Simulation summary

Q: What does r2SCAN meta-GGA give for Ir2GdB2 [Fddd]?
A: The wavelength (dip in reflectance) is 690 nm and the reflectance (dip in reflectance) is 38 %.

Task: estimate the r2SCAN meta-GGA result for Rh4LaSr [F-43m].
Answer: wavelength (dip in reflectance) 500 nm and reflectance (dip in reflectance) 45 %

Q: What does r2SCAN meta-GGA give for Ni9TiHf2 [P4/mmm]?
A: The wavelength (dip in reflectance) is 480 nm and the reflectance (dip in reflectance) is 60 %.

Q: What does r2SCAN meta-GGA give for SrTa2Ir2 [I4/mmm]?
A: The wavelength (dip in reflectance) is 510 nm and the reflectance (dip in reflectance) is 39 %.